First-principles data

## bare Pt(111), reaction aniline → C6H6N* + H* (by C-H scission), 1.07 nm² cell
r2SCAN+rVV10 results
remark: its electronic state is in doubt
QTAIM charge of the reacting Pt atom at the transition state: 0.04 e
QTAIM charge of the reacting C atom at the transition state: -0.11 e
QTAIM charge of the reacting H atom at the transition state: 0.08 e